DFT (PBEsol) gives orthorhombic V4CN3 (space group Cmm2) (on the lattice of Ta4CN3) an electron-phonon interaction constant lambda of 0.540 and an electronic MFP λe (T = 300 K) of 1.680 nm.